Calculated properties

Calculations on Bi1 Ca4 N2 Sb1 Zn2 (#123) with DFT-LDA (remark: doubtful: it includes the strain energy of another functional's geometry) yield a formation energy of -0.85 eV/atom.